r2SCAN gives MgZnCdO3 (space group #8) a cell volume per atom of 13.2 Å^3/atom.
PBE predicts that DyLaRu6B3C (space group #187) has a cell volume per atom of 13.3 Å^3/atom.